Within LAK on r2SCAN geometries, an O atom (bonded to 3 In and 1 Zn; to 2 In and 1 Zn without the defect; 3.15 Å from the defect) at interstitial H (charge -1; as H on metal; nearest metals In at 1.7 Å, In at 2.1 Å, Zn at 2.5 Å, In at 3.2 Å and In at 3.4 Å) in a-InGaZnO (In:Ga:Zn = 2:1:1) (remark: such values missed their lab check; a learned potential made the glass; usually not the lowest form at this charge; includes a lasting rearrangement of the glass) is found to have a C_Q(¹⁷O) of 3.24 MHz. Within r2SCAN+rVV10, the reaction O-H* + HfCp2Me2 → O-Hf(C5H5)2Me* + CH4 (HfCp2Me2 = bis(cyclopentadienyl)dimethylhafnium) at a full inhibitor layer of acetic acid (bound by AcOH + OH* → C2H3O2* + H2O; 6.7 per nm²), less one molecule per cell, on a-HfO2 with a surface OH coverage of 6.7 per nm² (in-plane cell area 1.19 nm²) (remark: not checked against measurements; a surface atom is drawn up, over an unknown barrier; an unconfirmed saddle; one patch of a glass that a learned potential made) is found to have a TS energy relative to separated reactants of 0.58 eV, a surface reaction barrier starting from the adsorbed state of 1.32 eV and a change in transition-state energy due to the inhibitor (inhibited − uninhibited, most favorable site on each) of 1.02 eV. vacant O site in low-density amorphous InGaZnO4 (mass density 5.53 g/cm³) (independent structural model 1 with 168 atoms) was studied in HSE06 (relaxed in HSE06) (remark: a learned potential made the glass; not checked against measurements; the RPA puts such levels lower in energy), where its energy of the conduction band minimum relative to the (+2/0) transition level, between each charge state's most favourable site equals -0.01 eV. Within detailed balance with unit sticking on r2SCAN+rVV10//rev-vdW-DF2, SiFI3 adsorbed on Ru/Si-terminated CsCl-type RuSi(110) (remark: the same calculation in rev-vdW-DF2 missed its lab check on binding energies; some starts fell apart, so it may be short-lived) is found to have a log10 of the desorption rate constant in s⁻¹ at 200 °C of 5.1, a log10 of the desorption rate constant in s⁻¹ at 300 °C of 7.2 and a log10 of the desorption rate constant in s⁻¹ at 400 °C of 8.6. a zero-bias MIM junction of FE Hf0.5Zr0.5O2(001) (Pca2_1) with W(110) on both sides (bcc tungsten constrained to the film's in-plane cell, ordered alloy 8 cationic layers thick, one domain, sharp interfaces, 1/6 surplus oxygen per outer-layer cation on the top-electrode side, polarization defined against cubic fluorite and pointing away from that side) was studied in RPBE on r2SCAN+rVV10 geometries (remark: not checked against measurements), where its internal electric field along the film normal (positive along the polarization) equals 1.5 MV/cm. P on Si's site in HfSiO4 (I41/amd) (net spin 1 μB at charge -2 and 0 μB at charge -3) was studied in DD-r2SCAN (remark: one charge is never the lowest (negative U); it has rearranged away from the named sites; such values missed their lab check), where its Franck–Condon energy E_FC in final charge state -2, from the ground-state geometry of initial charge state -3 equals 2.26 eV and its Franck–Condon energy E_FC in final charge state -3, from the ground-state geometry of initial charge state -2 equals 2.19 eV. Within r2SCAN+rVV10, the clean (110) surface of GaAs following HF adsorption to a coverage of 6.7 molecules/nm² (1.35 nm² slab cell) (remark: this method missed its lab check on level shifts) is found to have an E_vac(modified) − E_vac(unmodified), each relative to the potential deep in the slab of 1.51 eV. the MoOCl2⁺ + Cl + 2e⁻ channel in electron ionization of gaseous MoOCl3 was studied in ωB97M-V//ωB97X-D3(BJ) (remark: not checked against measurements), where its thermochemical reaction threshold ΔE(0 K) equals 12.56 eV. the aqueous cleavage of the Ti-O bond of Ti(OH)2F-OTi(OH)3 (a cluster model of TiO2) by F⁻ (3 further explicit waters, etchant at 1 mol/L, a path on which the metal first binds the new group) was studied in ωB97M-V/C-PCM//B3LYP-D4 (remark: this method missed its lab check; includes the metal's uptake of water; the metal may hold too few waters; forms with a further bridge, which can be much lower, were left out), where its relative Gibbs energy of the post-reaction complex (25 °C, separated reactants as zero) equals -12.4 kJ mol⁻¹. bixbyite In2O3 (Ia-3) (300 K, relaxation-time approximation) was studied in HSE06 (partly with r2SCAN force constants) + Boltzmann transport (3- and 4-phonon and isotope scattering), where its mean free path below which phonons carry 10% of the heat equals 7.2 nm, its mean free path below which phonons carry 50% of the heat equals 120 nm and its mean free path below which phonons carry 90% of the heat equals 560 nm. Within B3LYP-D4/C-PCM, the fourth transition state in the aqueous cleavage of the Si-N bond of Si(OSiH3)2(NH2)-NHSiH3 (a cluster model of silicon oxynitride) by HF with H3O⁺ (3 further explicit waters, etchant at 1 mol/L, its parts already together, associative path; at this point: Si-N breaks) is found to have a silicon–nitrogen separation along the bond to the leaving group of 3.213 Å and an imaginary frequency magnitude of 63 cm-1. Within LAK on r2SCAN geometries, an In atom (bonded to 5 O; 2.94 Å from the defect) at an O vacancy holding one H (charge +1; as H on metal; the missing O was bonded to 2 In and 2 Zn; nearest metals Zn at 1.9 Å, In at 2.1 Å, In at 2.9 Å, Zn at 3.1 Å and Ga at 3.1 Å) in amorphous In-Ga-Zn oxide (In:Ga:Zn = 3:1:2) (remark: such values missed their lab check, which had only other elements; a learned potential made the glass) is found to have an indium-115 quadrupolar coupling C_Q of 249 MHz.